Simulation summary

Task: estimate the DFT (r2SCAN) result for Cs5KAsI3 (space group P4/nmm).
Answer: E$_f$ -1.2 eV per atom

Q: What does DFT (r2SCAN) give for Cu$_2$GaS$_3$ (space group Cc)?
A: The E$_f$ is -0.6 eV per atom.

Q: What does r2SCAN+rVV10 give for CoS$_6$Ta$_2$ (space group P$\bar{1}$)?
A: The E$_f$ is -0.9 eV per atom.

Task: estimate the DFT (r2SCAN) result for FeSc$_4$Se (space group Pnma).
Answer: E$_f$ -0.6 eV per atom

Task: estimate the r2SCAN+U+rVV10 result for O$_2$PbTi (space group P2/m).
Answer: E$_f$ -2.4 eV per atom

Task: estimate the r2SCAN+rVV10 result for Ag$_2$AsIn (space group P2$_1$).
Answer: E$_f$ -0.1 eV per atom

Q: What does DFT (r2SCAN) give for B$_2$BeC$_4$ (space group Cm)?
A: The E$_f$ is 0.0 eV per atom.

Q: What does DFT (r2SCAN) give for Ni$_2$Pd$_3$ (space group P$\bar{3}$m1)?
A: The E$_f$ is 0.0 eV per atom.